Calculated properties

| crystal | space group | theory | density of states within about 0.2 eV of the Fermi level [states/eV per atom] |
|---|---|---|---|
| Nb3 Sn2 Ta1 | Amm2, No. 38 | r2SCAN | 0.415 |